Calculations on Co2Na5F12 (P-1) with r²SCAN+U yield a formation energy from the elements of -2.56 eV atom⁻¹. Calculations on Ga2PrCa (Amm2) with DFT (r2SCAN) yield a formation energy from the elements of -0.62 eV atom⁻¹. With optB86b-vdW, we obtain for AlPa2 (R-3m) a formation energy from the elements of -0.03 eV atom⁻¹. With DFT (r2SCAN), we obtain for NbMnH (P4/nmm) a formation energy from the elements of -0.09 eV atom⁻¹. Calculations on Ca2UO4 (Pbam) with r²SCAN+U yield a formation energy from the elements of -3.43 eV atom⁻¹. With DFT (r2SCAN), we obtain for IrCsF6 (R-3) a formation energy from the elements of -2.16 eV atom⁻¹. Calculations on cobaltous chromate (Cmcm) with r²SCAN+U yield a formation energy from the elements of -1.59 eV atom⁻¹. With r²SCAN+rVV10, we obtain for OsCs2O4Cl2 (R3m) a formation energy from the elements of -1.56 eV atom⁻¹.